Calculated properties

HfZrPd2Cu2Al2 in #115, substitutional Si impurity at the Al site (site 1 of 2), substituted fraction x = 1/8
functional: hybrid DFT (HSE06)
density of states within about 0.4 eV of the Fermi level: 0.245 states/eV per atom

NbS in #164
functional: r2SCAN+D3(BJ)-ATM+SOC
density of states within about 0.4 eV of the Fermi level: 0.606 states/eV per atom

Cr3N in #149, neutral He interstitial, 24-atom supercell
functional: DFT (r2SCAN)
density of states within about 0.4 eV of the Fermi level: 0.781 states/eV per atom

Sr8Rh5 in #221
functional: mBEEF
density of states within about 0.4 eV of the Fermi level: 0.623 states/eV per atom